When PuClF2 (Cmcm) is calculated with r²SCAN, the energy above hull is 5 meV/atom, the cohesive energy is 5.19 eV/atom, the density is 7.43 g/cm³ and the formation energy with spin-orbit coupling is -3.580 eV/atom.

We ran r2SCAN+rVV10 shifted to the HSE06 gap on Ba<sub>2</sub>Sb<sub>2</sub>Se<sub>5</sub> (P2<sub>1</sub>, monoclinic) and found that its refractive index at 589 nm (at 46° from c) is 3.00, its refractive index at 589 nm (along b) is 3.06 and its refractive index at 589 nm (at 19° from a) is 4.03.

When erythrosiderite (K<sub>2</sub>FeCl<sub>5</sub>·H<sub>2</sub>O) is calculated with r2SCAN+U, the field gradient Vzz (K) is 0.96 ×10²¹ V/m², the field gradient's asymmetry (K) is 0.35, the quadrupole coupling size (K) is 1.39 MHz, the highest NQR line (K) is 0.711 MHz, the field gradient Vzz (Fe) is 0.70 ×10²¹ V/m² and the field gradient's asymmetry (Fe) is 0.80.

We ran r2SCAN+rVV10 on C<sub>14</sub>H<sub>16</sub>N<sub>2</sub>O<sub>8</sub>Zn (P-1, triclinic) and found that its electron mass within layers is 2.7 m_e, its electron density of states mass is 3.7 m_e, its effective density of conduction states at 300 K is 1.8e+20 per cm³, its distance to the next conduction band is 1.33 eV, its hole mass is 1.2 m_e and its hole mass within layers is 0.81 m_e.